At the r2SCAN level, Ni1 P1 Zr1 (P$\bar{6}$m2) shows a reflectance (450 nm) of 44 %, a reflectance (550 nm) of 42 %, a reflectance (633 nm) of 42 % and a reflectance (650 nm) of 42 %.